Sn4Hf3GeN8 (space group Pm), biaxial ε∥ = +1%, (100) plane by DFT-PBE -> hole effective mass (harmonic mean over directions) 0.624 m_e
ScNbO4 (scandium niobium oxide) (space group Cmmm), shear strain of +2.4% between the [100] and [001] directions by SCAN -> hole effective mass (harmonic mean over directions) 2.030 m_e, strain energy per atom 2.884 meV/atom, shear stress τ 3.253 GPa
K2Zn6O7 (potassium zinc oxide) (space group P42/mnm), biaxial ε∥ = -1.5%, (100) plane by DFT-PBEsol (remark: doubtful) -> hole effective mass (harmonic mean over directions) 1.072 m_e
orthorhombic ZnSiN2 (space group Pna21), uniaxial [010] strain of -1% by DFT-PBEsol (remark: doubtful) -> hole effective mass (harmonic mean over directions) 1.101 m_e
LiGaO2 (lithium gallium oxide) (space group P4/mmm), uniaxial [001] strain of +1.6% by LAK -> hole effective mass (harmonic mean over directions) 1.281 m_e, strain energy per atom 2.905 meV/atom, longitudinal stress in uniaxial tension (+) or compression (−) 7.971 GPa
Pb6S5Se (space group P-6m2) by DFT-r2SCAN -> hole effective mass (harmonic mean over directions) 0.299 m_e
ordered Hf0.5Ti0.5RuO4 (space group P4mm) by DFT-PBEsol (remark: doubtful) -> hole effective mass (harmonic mean over directions) 2.479 m_e
NaCs3H4 (space group Pmmm) by PBEsol+SOC (remark: doubtful) -> hole effective mass (harmonic mean over directions) 0.590 m_e
KO3Cl (space group R3m) by DFT-PBEsol -> hole effective mass (harmonic mean over directions) 3.256 m_e
delta-RbPbI3 by DFT-PBEsol (remark: doubtful) -> hole effective mass (harmonic mean over directions) 0.829 m_e
ordered CuIn0.75Al0.25O2 (space group P2/m), uniaxial [001] strain of -1% by DFT-r2SCAN (remark: doubtful) -> hole effective mass (harmonic mean over directions) 3.158 m_e
ordered WSe0.5Te1.5 (space group P-6m2), P3m1 ordering, 0% unlike pairs by rev-vdW-DF2 -> hole effective mass (harmonic mean over directions) 0.602 m_e, E − E(P3m1 order, 7% unlike pairs) 1.801 meV/atom
ZnN2O6 (space group Pa-3), (110) biaxial strain, ε∥ = -4.5%, ε⊥ = 0 by DFT-PBEsol -> hole effective mass (harmonic mean over directions) 3.073 m_e, strain energy per atom 19.24 meV/atom, average of the two in-plane principal stresses (tension taken as positive) -5.632 GPa
α-NaFeO2-type LiInSe2, at the lattice parameters of LiGdSe2 by DFT-PBEsol -> hole effective mass (harmonic mean over directions) 0.612 m_e
NaLiTe (sodium lithium telluride) (space group P4/nmm) by DFT (LDA) -> hole effective mass (harmonic mean over directions) 0.433 m_e, G_VRH 16.41 GPa, Hill-averaged Young's modulus 41.21 GPa, elastic modulus C11 59.65 GPa, elastic modulus C12 7.64 GPa
ordered Sc0.5In0.25Ga0.25N (space group I4/mmm), biaxial ε∥ = +1.5%, (001) plane by DFT-PBE (remark: doubtful: the gap is so narrow that the bands may be inverted) -> hole effective mass (harmonic mean over directions) 0.554 m_e
AgAlSSe (space group R3m) by r2SCAN+D3(BJ) (remark: doubtful: the gap is so narrow that the bands may be inverted) -> hole effective mass (harmonic mean over directions) 0.374 m_e
PbCdSSe (space group P3m1), -1% uniaxial strain along [11-20] by DFT-PBEsol -> hole effective mass (harmonic mean over directions) 0.487 m_e, strain energy per atom 0.443 meV/atom, longitudinal stress in uniaxial tension (+) or compression (−) -0.580 GPa
ordered Ga0.5Al0.5P (space group P3m1), uniaxial [11-20] strain of +0.75% by DFT-PBE -> hole effective mass (harmonic mean over directions) 0.310 m_e, strain energy per atom 0.437 meV/atom, longitudinal stress in uniaxial tension (+) or compression (−) 0.953 GPa
ordered In0.2Ga0.4Al0.4As (space group Cm), biaxial ε∥ = +2%, (001) plane by DFT-r2SCAN -> hole effective mass (harmonic mean over directions) 0.160 m_e, strain energy per atom 7.361 meV/atom, average of the two in-plane principal stresses (tension taken as positive) 2.460 GPa
tetragonal HfO2, biaxial ε∥ = -3.6%, (100) plane by GLLB-SC (remark: doubtful) -> hole effective mass (harmonic mean over directions) 1.478 m_e
ordered Sn0.75Ge0.25S0.125Se0.625Te0.25 (space group Pm) by DFT-PBEsol -> hole effective mass (harmonic mean over directions) 0.221 m_e
ordered TlMg0.5Zn0.5H3 (space group Fm-3m) by DFT-PBE -> hole effective mass (harmonic mean over directions) 0.666 m_e
W2SSe3, sheet, +3% uniaxial strain in its plane, at right angles to a shortest lattice vector by GFN1-xTB (tight binding) -> hole effective mass (harmonic mean over directions) 0.774 m_e, strain energy per atom 8.667 meV/atom, σ2D (uniaxial, tensile positive) 2.901 N/m